First-principles data

According to DFT (PBEsol), the Nb-W-Al compound Nb3W3Al2 (space group R32, no. 155) has a softest optical mode frequency at q = 0 (negative if unstable) of 77.44 cm^-1.